formula & space group & theory & remark & energy of mixing from LaTaO4 and LaSbO4 in the Cmc21 structure [meV/atom] \\
\hline
La2 O8 Sb1 Ta1 & No. 8 & HSE06 hybrid DFT & doubtful: it includes the strain energy of another functional's geometry & -1.326 \\